According to HISS, an O vacancy holding two H in amorphous InGaZnO4 of low density (4.75 g/cm³) (mean over sites) (remark: a learned potential made the glass; not checked against measurements; a larger cell would probably lower r2SCAN's barrier at some sites) has a lowest single-hop barrier (charge 0, from two H on metals to H2) of 1.54 eV and a lowest single-hop barrier (charge 0, from two H on metals to one H on metal and a hydroxyl) of 1.64 eV.